{"compound": "CO₂", "space_group": "C2", "method": "PW91", "calculated smallest direct gap [eV]": 7.592}
{"compound": "AuSbSSe", "space_group": "R3m", "system": "at 4 GPa", "method": "DFT (PBEsol)", "volume [Å³/atom]": 25}